With RPBE//rev-vdW-DF2, we obtain for the elementary step CH₂CHC* + O* → CHCHC* + OH* on Pt(111) an activation barrier from the separately adsorbed reactants of 1.43 eV.
Calculations on H_i in amorphous InGaZnO₄ with a low mass density of 5.24 g/cm³ (168-atom sample no. 3, Fermi level at the conduction band minimum, against ½H2) with HSE06 (remark: a learned potential made the glass; the activation energy is too high, to judge by measurements) yield a lowest formation energy plus long-range migration barrier (charge +1) of -0.01 eV.
With LAK on r2SCAN geometries, we obtain for an O atom (bonded to 1 In, 1 Ga and 1 Zn at 1.83 to 2.11 Å) in amorphous In-Ga-Zn oxide (In:Ga:Zn = 3:2:1) (defect-free, quenched sample 8) (remark: such values missed their lab check; a learned potential made the glass; the sign means little, as η is near 1) a quadrupole coupling C_Q of ¹⁷O of 4.13 MHz.
With transition-state theory on RPBE with PBEsol's prefactor, we obtain for a single Os adatom on Ti(0001) (remark: the same calculation in r2SCAN+rVV10 missed its lab check on barriers) a rate per path of hopping in the easiest direction (25 °C) of 4.5e+07 s⁻¹, a rate per path of hopping in the easiest direction (100 °C) of 3.8e+08 s⁻¹, a rate per path of hopping in the easiest direction (250 °C) of 4.4e+09 s⁻¹ and a rate per path of hopping in the easiest direction (400 °C) of 1.7e+10 s⁻¹.
Calculations on gaseous Mo(NtBu)2(NMe2) (name: bis(tert-butylimido)(dimethylamido)molybdenum) with G0W0@ωB97X-D3(BJ)//ωB97X-D3(BJ) (remark: not checked against measurements) yield a binding energy of occupied level 25 (counted from the highest, with levels of like energy grouped) of 27.2 eV.
With HSE06, we obtain for a gallium substitutional on hafnium next to a tungsten substitutional on hafnium (Ga_Hf–W_Hf) in HZO (HfZrO₄) [#7] (polar orthorhombic phase, Hf and Zr in alternate (001) planes, charge -1, spin 1, about C1 symmetry, nucleus: Ga with 5 O at 1.94 to 2.09 Å, part of the defect, 3.65 Å from the atom with the most spin) (remark: the isotropic part lacks core polarization) a principal ⁶⁹Ga hyperfine value (smallest in size) of 31.6 MHz, a principal ⁶⁹Ga hyperfine value (middle in size) of 31.7 MHz and a principal ⁶⁹Ga hyperfine value (largest in size) of 34.6 MHz.
With r²SCAN, we obtain for a copper interstitial (Cuᵢ) in zirconium disilicide (ZrSi₂) [#63] a Bader charge of Cu of -0.81 e, a magnetic moment of Cu of 0 μB, a relaxation volume of 11.1 Å³, a shortest Cu-Si distance of 2.27 Å and a shortest Cu-Zr distance of 2.92 Å.
Calculations on Clᵢ migration in Ti₂AlC [#194] (in the fastest direction, within the (001) plane, under 1 bar of Cl2, as if the solution stayed dilute and no compound formed) with r2SCAN + harmonic transition-state theory (remark: not checked against measurements; one saddle of the network is mostly a move of host atoms, with an assumed prefactor; a lower path may have been missed) yield a log10 of the permeability in atoms/(m s) (100 °C) of -7.5, a log10 of the permeability in atoms/(m s) (400 °C) of 3.9 and a log10 of the permeability in atoms/(m s) (800 °C) of 9.2.
With r2SCAN + T-matrix, we obtain for Sr on In's site in bixbyite In2O3 [Ia-3] (S6-symmetric In site, charge -1) (remark: not checked against measurements; the defect's scattering is probably a little low; a charged defect's resonance can depend on the cell's size) a lowest resonant phonon-scattering frequency (sharp or broad, from the scattering phase shifts) of 1.9 THz.
With PBEsol, we obtain for wurtzite AlN co-doped with B (8.33% of cation sites) and Y (8.33% of cation sites) (stress-free, one quasi-random Al40B4Y4N48 cell, uniform polarization reversal through the layered hexagonal structure) (remark: not checked against measurements) a switching barrier of 236.2 meV per formula unit and an energy of the reversed state relative to the start, with the dopants left in place of -10.2 meV per formula unit.
With HSE06, we obtain for a gallium substitutional on zirconium (Ga_Zr) in monoclinic zirconia (charge +1, spin 1, about C1 symmetry, nucleus: O with 2 Zr at 2.06 to 2.11 Å and 1 O at 2.32 Å, 3.04 Å from the atom with the most spin) (remark: a lower, rearranged state exists) a principal ¹⁷O hyperfine value (smallest in size) of 30.6 MHz, a principal ¹⁷O hyperfine value (middle in size) of 32.0 MHz, a principal ¹⁷O hyperfine value (largest in size) of -130 MHz and a core-polarization part of the isotropic ¹⁷O hyperfine coupling of 46.5 MHz.
With r2SCAN+rVV10//rev-vdW-DF2, we obtain for CH₃CH₂I* → CH₂CH₂I* + H* on Mo(110) precovered with 10.7 O/nm² (1.12 nm² cell) (remark: the same calculation in rev-vdW-DF2 missed its lab check on clean surfaces' barriers; the layer has a lower arrangement that the search missed; the barrier may be too high, as the path starts above the reactants' lowest state; the layer rearranges into a higher form than its reference, and a lower one may exist; any barrier to entering the layer is left out; further bonds break past the saddle) an energy of the transition state relative to the gas-phase reactant of -0.13 eV.
With r2SCAN+rVV10, we obtain for Pt_3 on F-terminated TiN(111), F filling every site of the next N layer (lowest form found, including any reaction with the surface) (remark: it reacts with the surface, and a lower structure may well be missing; an idealized termination) a shortest distance to a surface Ti atom of 2.48 Å, a net Hirshfeld spin moment on the cluster of 0.0 μB and an adhesion energy against the free cluster frozen in this shape (positive if bound) of 8.89 eV.
With PBEsol, we obtain for the band of the antisymmetric N-H stretch of NH2 bonded to Si (one mode per cell) at the reacting site after the step N-H* + Hf(NMe2)4 → N-Hf(NMe2)3* + HNMe2 on β-Si3N4(0001) with 6.0 NH2 and 6.0 NH per nm² (1.5 nm² cell) (remark: not checked against measurements; the product may have lower forms; rough, from few k-points) an infrared intensity (per cell, summed over both in-plane directions) of 19 km/mol.
With LAK ΔSCF on r2SCAN geometries, we obtain for a Ga atom (neighbours O at 1.80, 1.84, 1.84 and 1.89 Å; nearest metal Zn at 2.99 Å) in amorphous In-Ga-Zn-O (In:Ga:Zn = 2:1:2) (defect-free, quenched sample 6) (remark: not checked against measurements; a learned potential made the glass) a core-level Ga 2p binding-energy shift (relative to its element's mean in the defect-free film) of 0.02 eV.
Calculations on an arsenic interstitial (Asᵢ) in GaAl₃P₄ [#215] (an ordered alloy) with r2SCAN with HSE06 band edges (remark: a charge may not be stable; a lower state may be missing; the guest may have taken a host atom's site; a further charge may be stable) yield a highest stable charge of 4 e.
Calculations on a Cl atom (bonded to Zr, and to Al of the surface; one of 2 alike) of intact adsorbed ZrCl4 on (0001) surface of AlN with three fluorine atoms for every four outermost aluminum atoms (coverage 1.00 per nm²) with HSE06 ΔSCF on r2SCAN+rVV10 geometries (remark: not checked against measurements; the slab has an unscreened polarization field; a bond of the surface opens) yield a core-level Cl 2p3/2 binding-energy shift (relative to Cl bonded to Zr in gaseous ZrCl4) of -0.41 eV.
With ωB97M-V/SMD//B3LYP-D4, we obtain for the fourth intermediate in the aqueous cleavage of the Si-N bond of SiF3-NHSiH3 (a cluster model of silicon nitride) by HF2⁻ (6 further explicit waters, etchant at 1 mol/L, associative path; at this point: adduct) a Si-N Wiberg bond order (bond to the leaving group) of 0.43, an intrinsic atomic orbital charge on the central Si of 1.96 e, an intrinsic atomic orbital charge on the leaving N of -0.93 e and a Si-O Wiberg bond order (new bond) of 0.52.
With r2SCAN+rVV10, we obtain for Ta/Au(111) (single adatom, 1.5% biaxial tensile strain) (remark: the adatom is metastable, as it's lower once it enters or rearranges the surface) an energy change on exchange with a surface atom of -2.363 eV.
Calculations on the abstraction reaction F + Rh(Me-amd)(CO)₂ → HF + Rh(CH₃NC(CH₃)NCH₂)(CO)₂ (gas phase) (Me-amd: N,N'-dimethylacetamidinate) with transition-state theory with Eckart tunneling on ωB97M-V//ωB97X-D3(BJ) (remark: not checked against measurements; in ωB97M-V at 300 °C it's limited by collisions, so only an upper bound; a lower saddle may exist; overstated, as the saddle lies below the reactants) yield a log10 of the rate constant in cm³ molecule⁻¹ s⁻¹ (100 °C, high-pressure limit) of -9.3, a log10 of the rate constant in cm³ molecule⁻¹ s⁻¹ (200 °C, high-pressure limit) of -9.2, a log10 of the rate constant in cm³ molecule⁻¹ s⁻¹ (300 °C, high-pressure limit) of -9.2 and a log10 of the rate constant in cm³ molecule⁻¹ s⁻¹ (400 °C, high-pressure limit) of -9.2.
With r²SCAN, we obtain for an O atom (bonded to 3 Ga; 3.15 Å from the defect) at an O vacancy (charge +2; the missing O was bonded to 1 In and 2 Ga; nearest metals In at 2.3 Å, Ga at 2.5 Å, Ga at 2.9 Å, Ga at 3.1 Å and Ga at 3.3 Å) in amorphous indium gallium oxide with an atomic In:Ga ratio of 1:5 (remark: not checked against measurements; a learned potential made the glass; includes a lasting rearrangement of the glass; without the cell's charged background, about 0.2 eV higher per unit of positive charge; with the core hole its sign may differ) an initial-state O 1s binding-energy shift (relative to its element's mean in the defect-free film) of 0.32 eV and an initial-state O 1s binding-energy shift (relative to the same atom without the defect) of -0.20 eV.
Calculations on Si-Si bond cleavage in SiHF₂-SiH₃ (a cluster model of silicon) by HF in aqueous solution (3 further explicit waters, etchant at 1 mol/L, associative path) with ωB97M-V/C-PCM//B3LYP-D4 (remark: this method missed its lab check) yield a Gibbs energy of the product complex relative to the separated reactants (25 °C) of -103.9 kJ/mol.
Calculations on one Cl atom captured by the C monovacancy in titanium carbide (TiC) [#225] with r2SCAN+rVV10 on rescaled r2SCAN geometries (remark: not checked against measurements; the lowest interstitial has a host atom off its site, which may take a high barrier to reach) yield a log10 of the vacancies per host atom needed to trap half of the Cl (100 °C) of -56.8, a log10 of the vacancies per host atom needed to trap half of the Cl (400 °C) of -30.9 and a log10 of the vacancies per host atom needed to trap half of the Cl (800 °C) of -18.9.
Calculations on Al(C2H5)Cp adsorbed on Al-terminated NiAl(100) with optB88-vdW//rev-vdW-DF2 (remark: the same calculation in rev-vdW-DF2 missed its lab check; an adsorbate's ring lies on the surface, and has nearly left its metal) yield a formation energy (against Al(s), CH4(g) and H2(g)) of 4.71 eV.
Calculations on Ta on Pb's site in galena (PbS) [Fm-3m] with DD-RSH-CAM (remark: a further charge may be stable; this method missed its lab check) yield a highest stable charge of 3 e and a lowest stable charge of 0.00 e.
Calculations on a titanium substitutional on niobium (Ti_Nb) in niobium nitride (NbN) [#187] with RPBE on r2SCAN geometries (remark: not checked against measurements) yield a solution energy (against bulk Ti and bulk Nb) of -0.56 eV.
Calculations on the first transition state in the aqueous oxidation of the Si-Si bond of Si(SiH₃)F₂-SiH₃ (a cluster model of silicon) by H₂O₂ (1 further explicit water, etchant at 1 mol/L, multistep oxidation; at this point: Si-O forms) with ωB97M-V/SMD//B3LYP-D4 yield a Si-Si Wiberg bond order (bond to the leaving group) of 0.92, an intrinsic atomic orbital charge on the central Si of 1.15 e, an intrinsic atomic orbital charge on the leaving Si of 0.33 e and a Si-O Wiberg bond order (forming bond) of 0.39.
Calculations on an O vacancy with added N near the interface of amorphous Al2O3 on amorphous InGaZnO4 (1.6 Å into the amorphous InGaZnO4 from interface 2) with HISS (remark: one site in one model; includes a wider rearrangement of the stack; a lower structure may be missing; an unsure charge correction; not checked against measurements) yield a binding energy (positive if bound) relative to a free N atom (Fermi level at the VBM of amorphous InGaZnO4) of 10.34 eV and a binding energy (positive if bound) relative to a free N atom (Fermi level at mid-gap of amorphous InGaZnO4) of 5.01 eV.
With PBEsol on rescaled r2SCAN geometries, we obtain for a freestanding 1.13 nm thick membrane with (101) surface orientation, made of ditungsten nitride (W₂N) [#141] (18 atomic layers, both faces W-terminated and cut 0.94 Å above the next N/W layer) (remark: this method missed its lab check on elements' work functions) a work function of 4.33 eV.
Calculations on a chlorine substitutional on oxygen next to a lithium substitutional on gallium (Cl_O–Li_Ga) in beta-gallium oxide (charge 0, spin 1/2, on the Ga site with 4 O at a mean 1.84 Å and the O site with 3 Ga at a mean 1.91 Å, about C1 symmetry, nucleus: Cl with 1 Li at 2.27 Å and 2 Ga at 2.33 to 2.35 Å, part of the defect, 3.01 Å from the atom with the most spin) with DD-PBE0 on HSE06 geometries yield a quadrupole coupling eQVzz/h of ³⁵Cl of 16.8 MHz and a net spin on the atom (in its Voronoi cell) of 0.011 electrons.
Calculations on a recoiling B atom in BN (hexagonal BN structure, bonded to 3 N, 192-atom cell at 0 K, at r2SCAN+rVV10's lattice, kicked along [0.37 -1 0.63 0.62], 58° from pointing at a bonded neighbour, on a line that passes 0.6 Å from the N atom 4.1 Å ahead, one trajectory after a recoil of 39.1 eV) with r2SCAN molecular dynamics yield a kinetic energy of the struck atom (at 2.13 fs) of 35.45 eV, a kinetic energy of the struck atom (at 2.99 fs) of 33.30 eV, a kinetic energy of the struck atom (at 4.8 fs) of 29.54 eV, a kinetic energy of the struck atom (at 6.71 fs) of 26.12 eV, a kinetic energy of the struck atom (at 10.36 fs) of 21.45 eV and a kinetic energy of the struck atom (at 14.99 fs) of 12.74 eV.
With r2SCAN+rVV10, we obtain for a gain peak (mostly the umbrella of CH3 bonded to Si; the lower in wavenumber of 2 such) in the infrared difference spectrum (after less before, reacting groups only, field normal to the surface, 20 cm-1 line width) of the step O-H* + SiMe3(NMe2) → O-SiMe3* + HNMe2 on hydroxyl-terminated bixbyite Y₂O₃(111) with 3.1 bridging OH groups per square nanometer (1.9 nm² cell) (remark: such values missed their lab check in r2SCAN+rVV10; the product may have lower forms) a harmonic wavenumber of 1256 cm-1.